First-principles data

With r²SCAN, we obtain for the Cl_{Si} defect in silicon (q = +1) (remark: rough, as its electronic state depends on the k-points; its structure depends on the supercell's size) a nearest-neighbor Cl–Si distance of 2.26 Å and a d(Cl–Si) for the 2nd–4th nearest Si atoms of 2.86 Å.